First-principles data

non-crystalline In–Ga–Zn oxide with [In]:[Ga]:[Zn] = 5:1:6, Zn atom (bonded to 3 O; to 5 O without the defect; 3.47 Å from the defect) at interstitial H (charge -1; as a hydroxyl; nearest metals Zn at 2.4 Å, Zn at 2.5 Å, In at 2.6 Å, In at 2.6 Å and In at 3.1 Å) by r2SCAN meta-GGA (remark: not checked against measurements; a learned potential made the glass; it may ionize in a larger cell; metals trap two of the electrons, and in HSE06 such forms are almost never as stable as charge +1; includes a lasting rearrangement of the glass; without the cell's charged background, about 0.2 eV higher per unit of positive charge; with the core hole its sign may differ) → ΔE_B(Zn 1s, initial state) with respect to the pristine-film Zn average 0.58 eV, initial-state Zn 1s core-level binding energy shift relative to the same atom in the defect-free structure 0.76 eV
Cu substituting for Sc at the coincidence interface of Al3Sc(111) with two sheets of graphene, one solute atom per 0.87 nm², matched at 3:16 surface cells, rotated by 30°, graphene strained by 1.8% and 1.8% by r²SCAN+rVV10 (remark: the same calculation in r2SCAN missed its lab check; an idealized interface, with no sites tried inside the graphene) → free-surface minus interface segregation energy per solute atom (Rice-Wang, negative = embrittling), with the solute on the Al₃Sc fracture surface 0.01 eV, solute-induced change in the work of separation per unit area, with the solute left on the Al₃Sc fracture surface 0.00 J/m²
alpha-Al₂O₃ [R3̄c, No. 167], P on the O site (PO), charge 0, spin 1/2, about C2 symmetry, nucleus: Al with 5 O at 1.78 to 2.12 Å and 1 P at 2.12 Å, 2.12 Å from the atom with the most spin, mean of 2 alike by DD-PBE0 on HSE06 geometries (remark: the isotropic part lacks core polarization) → a_iso(²⁷Al) -23.4 MHz, ²⁷Al anisotropic hyperfine constant b (A∥ = a + 2b) 1.11 MHz
iridium adatom on tantalum (100) by transition-state theory on PBEsol with r²SCAN+rVV10's prefactor (remark: the same calculation in r2SCAN+rVV10 missed its lab check on barriers; the prefactor is assumed, and may be tenfold off) → exchange frequency per pathway with a surface atom at 25 °C 1.8e-21 s⁻¹, exchange frequency per pathway with a surface atom at 100 °C 8.3e-15 s⁻¹, exchange frequency per pathway with a surface atom at 250 °C 3.2e-07 s⁻¹, exchange frequency per pathway with a surface atom at 400 °C 0.0053 s⁻¹
Ti(NH)Br adsorbed on N/Ti-terminated TiN(100) by rev-vdW-DF2 → Bader net charge Q_ads -0.31 e, change in work function due to adsorption of one adsorbate per 1.07 nm² 0.61 eV, highest harmonic wavenumber of the adsorbate 3431 cm^-1
isolated neutral Zr–Xe atom pair, spin-polarized (unrestricted), lowest state found by scalar-relativistic MP2 (remark: unlike r2SCAN's) → number of spin-up minus spin-down electrons with the atoms 3.25 Å apart 2
gas-phase dissociative electron attachment e⁻ + SiHMe2Cl → SiMe2Cl⁻ + H by B2GP-PLYP-D3(BJ)//ωB97X-D3(BJ) (remark: not checked against measurements) → thermochemical reaction threshold ΔE(0 K) 2.45 eV
reaction Mo((CH3)3CN)2* → Mo(CH3C(CH2)(CH3)N)((CH3)3CN)* + H* on Mo/N-terminated β-Mo2N(001) by r²SCAN+rVV10//rev-vdW-DF2 (remark: the same calculation in rev-vdW-DF2 missed its lab check; the program warned about an electronic state) → energy barrier for the surface reaction from the adsorbed initial state 0.93 eV
La-doped m-ZrO₂ (P21/c, 12.5% cation substitution, charge-compensating vacancies at 3.12% of O sites, dopants sequentially filling neighboring cation planes normal to the polar-phase b axis), no applied stress or strain, modeled with a Zr₂₈La₄O₆₂ cell by DFT-LDA (remark: not checked against measurements) → minimum pseudocubic lattice parameter 5.162 angstrom, intermediate axis length of the pseudocubic unit cell 5.204 angstrom, longest pseudocubic lattice parameter 5.276 angstrom
bare Si(100), with buckled dimers (p(2×2)), I atom (in H2ISi; bonded to Si, and to Si of the surface) of reacted SiH2I2 (split into H2ISi (on Si) and I (on Si)), coverage 0.85 per nm² by HSE06 ΔSCF on r²SCAN+rVV10 geometries (remark: its lab check passed, but had no case like this; other products may be lower) → I 3d5/2 binding energy (referenced to the vacuum level of the adsorbate-free surface, calibrated to one measured line) 625.81 eV
ZnTe, Ta on the Zn site (TaZn) by DD-RSH-CAM → most positive thermodynamically stable charge state 2 e
Mo3Al [Pm-3n], free-standing 0.48 nm diameter [100] nanowire, 6 atoms per repeat, as Al2Mo4 by r2SCAN meta-GGA → average relaxation-induced bond strain with respect to the ideal as-cut geometry -5.8 %, maximum transverse internuclear separation d_max in the wire 3.8 angstrom
aqueous half-reaction [SbOCl2(OH)3]²⁻ + 2 H⁺ + 2 e⁻ ⇌ [SbCl2(OH)3]²⁻ + H2O by DLPNO-CCSD(T)/CBS//B3LYP-D4 plus ωB97M-V/SMD solvation with no outer waters (remark: the same calculation in ωB97M-V/SMD missed its lab check; the method's mean absolute error on like measurements is 0.29 V) → standard reduction potential vs. SHE 0.90 V
gaseous FeI, name: iron monoiodide by ωB97M-V//ωB97X-D3(BJ) (remark: not checked against measurements; probably a little low, as the bonds to iodine come out too short) → vertical detachment energy of the anion 1.94 eV
W(110) (clean surface), reaction AlMe2(OiPr) → AlMe(OiPr)* + Me* (AlMe2(OiPr) = isopropoxodimethylaluminium) at a full inhibitor layer of (dimethylamino)trimethylsilane (bound by SiMe3(NMe2) → SiC5H14N* + ½ H2; 2.0 per nm²), 1.48 nm² supercell by rev-vdW-DF2//r²SCAN+rVV10 (remark: not checked against measurements) → reaction energy with the products still adsorbed, referenced to the separated reactants -1.14 eV
one Fe atom on free-standing monolayer GaS with one S vacancy in the upper face, where it lands from above by r²SCAN+rVV10 → Bader charge on the Fe atom 0.12 e, Fe magnetic moment (Hirshfeld) 2.52 μB, M_tot 2 μB, distance of closest approach between Fe and Ga atoms 2.39 angstrom